Computed values

At the r2SCAN+rVV10 level, a wurtzite-phase AlN (0001) layer between two grounded Si-terminated CoSi2 (001) contacts (8 cation planes thick, fluorite-type CoSi2 strained to fit the film, abrupt single-domain model, at the interface that the polarization points toward) (remark: not checked against measurements; an electrode reconstructed) shows an areal number density of film Al to electrode Si contacts of 12.0 per nm², a closest Al(film)···Si(electrode) contact of 2.51 angstrom and a mean interfacial bond length between film Al and electrode Si of 2.58 angstrom.